Simulation summary

Compound & Symmetry & Method & Average energy of the polar longitudinal-optic modes [meV] \\
\hline
Bi3InSe6 & R3m & r2SCAN+rVV10 and r2SCAN & 18 \\
In2AlSb3 & I-4m2 & r2SCAN+rVV10 and r2SCAN & 25 \\
Li2In2GeSe6 & Cc & r2SCAN+rVV10 and r2SCAN & 26 \\
Ho3CuSnS7 & P63 & r2SCAN & 32 \\
SrHgO2 & R-3m & r2SCAN & 44 \\
beta-OsP4 & P-1 & r2SCAN & 36 \\
KHoS2 & R-3m & r2SCAN+rVV10 and r2SCAN & 36 \\
CaAuO2 & C2/m & r2SCAN & 40 \\
SrBi2O6 & P63/mcm & r2SCAN & 51 \\
ZrTiSnO6 & P42nm & r2SCAN & 82 \\
ZnAlBS4 & I-4 & r2SCAN & 46 \\
Ba3Te2S & P-3m1 & r2SCAN+rVV10 and r2SCAN & 22 \\
MgGa2Te4 & I-42m & r2SCAN+rVV10 and r2SCAN & 27 \\
Cu2O & Fd-3m & r2SCAN & 59 \\
CsTmZnSe3 & Cmcm & r2SCAN+rVV10 and r2SCAN & 21 \\
InSeS & P21/c & r2SCAN+rVV10 and r2SCAN & 29 \\